rev-vdW-DF2 run on S1 Sb2 Sn2 Te4 in C2/m finished: a = 7.473 Å, lattice constant b = 4.315 Å, c-axis lattice parameter = 17.15 Å, ρ_calc = 6.144 g/cc, average nearest-neighbour interatomic distance = 3.018 Å, average distance from Sb to its 6 nearest neighbors = 3.109 Å
optPBE-vdW run on Ag1 Ba1 F1 Se1(100) in P4/nmm, thickness t = 4.3 Å finished: electron affinity χ = 3.4 eV
HSE06 run on Ag3 Au2 La3 in P31m, Pd at the Au position, 1 out of 6 (remark: doubtful: it includes the strain energy of another functional's geometry) finished: substitution energy E_sub = -0.3 eV
PBEsol run on Co2NiPt3Cu8 in C2 finished: V/N = 12 A^3/atom